We ran PBEsol + Boltzmann transport with a constant relaxation time on cubic Mg<sub>3</sub>Ru<sub>2</sub> (No. 213) (r2SCAN-relaxed structure) (remark: the same calculation in r2SCAN missed its lab check on Hall coefficients for a constant mean free path; the mean Hall coefficient's sign depends on the scattering that is assumed) and found that its ordinary low-field Hall coefficient R<sub>H</sub> at 295 K (negative for electrons) is -0.733 ×10⁻¹⁰ m³/C.

We ran r2SCAN + Boltzmann transport with electron-phonon scattering on half-Heusler YAuPb (remark: this method missed its lab check on Hall coefficients for a constant mean free path; it has a gap, or nearly one, in some functional, so may be no metal; may not be converged; the functionals disagree on the Hall coefficient's sign) and found that its ordinary low-field Hall coefficient R<sub>H</sub> at 295 K (negative for electrons) is -547000 ×10⁻¹⁰ m³/C and its Hall mobility limited by electron-phonon scattering at T = 295 K is 320000 cm2/V·s.